Q: What does MACE-MPA-0 (machine-learned potential) give for YFeGe2 (R-3m, No. 166) (remark: not the ground state)?
A: The C44 is 62.58 GPa, the ν_VRH is 0.300, the longitudinal sound speed in the polycrystalline material is 4.845 km/s, the transverse elastic wave velocity in the polycrystal is 2.588 km/s and the Debye temperature from elastic constants is 329.2 K.

Q: What does SevenNet-0 (machine-learned potential) give for BaPdIn (P-62m, No. 189)?
A: The C44 is 17.57 GPa, the ν_VRH is 0.408, the longitudinal sound speed in the polycrystalline material is 2.614 km/s, the transverse elastic wave velocity in the polycrystal is 1.030 km/s and the Debye temperature from elastic constants is 114.5 K.

Q: What does DFT (PBEsol) give for Y2CS (P6_3/mmc, No. 194)?
A: The C44 is 75.84 GPa, the ν_VRH is 0.222, the longitudinal sound speed in the polycrystalline material is 6.579 km/s, the transverse elastic wave velocity in the polycrystal is 3.935 km/s and the Debye temperature from elastic constants is 489.3 K.

Q: What does PET-OMat-S (machine-learned potential) give for ordered Sr1.5Ca0.5Zn (P4/mmm, No. 123)?
A: The C44 is 13.80 GPa, the ν_VRH is 0.218, the longitudinal sound speed in the polycrystalline material is 3.255 km/s, the transverse elastic wave velocity in the polycrystal is 1.954 km/s and the Debye temperature from elastic constants is 194.9 K.